Simulation summary

tetragonal magnesium rhodium silicide (Mg2Rh2Si) in No. 127, V_Rh×, 40 atoms/cell by r²SCAN -> largest displacement of a host atom 0.126 Å